Simulation summary

1. SiO2(101) surface (α-cristobalite) bearing 4.9 OH/nm² as single silanols, reaction Co(CO)3(NO) → Co(CO)2(NO)* + CO (neutral ligand's displacement), 1.63 nm² supercell: transition-state theory on ωB97M-V//r2SCAN+rVV10 (remark: not checked against measurements; its electronic state is in doubt) log10 of the rate constant of crossing the barrier in s⁻¹ (from the adsorbed state, 300 °C) 4.7, log10 of the rate constant of crossing the barrier in s⁻¹ (from the adsorbed state, 400 °C) 6.0